Computed values

amorphous gallium zinc oxide with an atomic Ga:Zn ratio of 2:1, O atom (bonded to 4 Zn; 3.15 Å from the defect) at interstitial H (charge +1; as a hydroxyl; nearest metals Ga at 2.3 Å, Zn at 2.6 Å, Zn at 2.6 Å, Ga at 3.1 Å and Zn at 3.1 Å)
functional: r2SCAN
remark: not checked against measurements; a learned potential made the glass; without the cell's charged background, about 0.2 eV higher per unit of positive charge; with the core hole its sign may differ
O 1s binding energy shift in the initial-state approximation, relative to the O mean in the pristine film: -0.12 eV
ΔE$_B$(O 1s, initial state) with respect to the same site in the defect-free cell: 0.25 eV

bare RuO2(110), ordered monolayer of the phosphonic acid C18H39O3P (R-PO(OH)2 → RPO3H* + H*, R = octadecyl, H* on a surface anion)
functional: optB88-vdW on rev-vdW-DF2 geometries
remark: this kind of calculation missed its lab check; r2SCAN+rVV10's magnetism here may be an artefact; at one density or more, not every molecule is bonded to the surface; at one density or more, protons moved, so the layer isn't quite the equation's product; at one density or more, without spin, though the layer may be magnetic; at one density or more, a proton has passed between the heads, so the equation gives their average form
surface density that minimises the energy per adsorbed molecule (2.55, 3.4 and 5.1 compared): 2.55 molecules/nm²

thermal-mode ALD W on W(110) (precursor: W(CH$_3$)$_6$, co-reactant: N$_2$H$_4$), doses: 10 Pa for 2 s then 100 Pa for 10 s, with 5 s purges
functional: a mean-field microkinetic model on optB88-vdW//rev-vdW-DF2 (worse than guessing on published processes)
remark: this model missed its lab check; the model has no sink for the precursor's carbon, so any that stays limits growth; saturation is unsure, as dense layers rebuild the surface; no growth of W, with solid C favoured; that may be false, as this functional puts deposition too far uphill
net number of W atoms deposited per unit area per cycle at 100 °C: 0.00 atoms/nm²
net number of W atoms deposited per unit area per cycle at 200 °C: 0.00 atoms/nm²
net number of W atoms deposited per unit area per cycle at 300 °C: 0.00 atoms/nm²

the aqueous cleavage of the Si-N bond of Si(NH2)3-NHBH2 (a cluster model of SiBN) by HF2⁻, 3 further explicit waters, etchant at 1 mol/L, associative path
functional: LC-ωPBE-D3(BJ)/SMD//B3LYP-D4
remark: this method missed its lab check
G$_{rel}$ of the Si–F bond-forming, H-transfer transition state TS1 (25 °C, zero at separated reactants): 57.9 kJ/mol
ΔG(separated reactants → intermediate adduct) at 25 °C: 51.4 kJ/mol
Gibbs free energy ΔG at 25 °C of the second transition state, in which the Si–N bond breaks and H is transferred, referenced to infinitely separated reactants: 59.1 kJ/mol

clean Pt(111) single-crystal surface, ordered monolayer of the amine C4H11N (R-NH2 → RNH2*, R = butyl), grafting density 5 molecules/nm², 1 per simulation cell
functional: rev-vdW-DF2
remark: this kind of calculation missed its lab check; such tilts were far too large
angle between the chain axis and the surface normal: 33 °

AlClI$_2$ adsorbate on Al/Cu-terminated η2-CuAl(001) slab (axes b < c < a)
functional: RPBE//rev-vdW-DF2
remark: the same calculation in rev-vdW-DF2 missed its lab check on binding energies
free energy of adsorption with harmonic vibrational contributions at 200 °C and 10 Pa: -0.10 eV
free energy of adsorption with harmonic vibrational contributions at 300 °C and 10 Pa: 0.17 eV
free energy of adsorption with harmonic vibrational contributions at 400 °C and 10 Pa: 0.44 eV

the reaction Ta(CH3O)4(NH3)* → Ta(CH3O)4(NH2)* + H* on N-terminated ε-TaN(10-11)
functional: optB88-vdW//rev-vdW-DF2
remark: the same calculation in rev-vdW-DF2 missed its lab check
energy barrier for the surface reaction from the adsorbed initial state: 0.99 eV

am-InGaZnO$_4$ with a surface OH concentration of 6.9 per nm², surface O atom (bonded to Ga, and to Si of the adsorbate; 0.4 Å above the adsorbate-free surface's top heavy atom) beside the adsorbed product of the step O-SiHCl2* + H2O → O-SiHCl(OH)* + HCl (earlier: SiHCl3 binds at O-H and loses Cl as HCl), 0.86 nm⁻² coverage
functional: r²SCAN+rVV10
remark: one small patch, and a learned potential made the glass; the surface is metastable, as it has a lower form; the product may have lower forms
O–Ga bond length: 1.79 Å
O–Si bond length to the adsorbate: 1.60 Å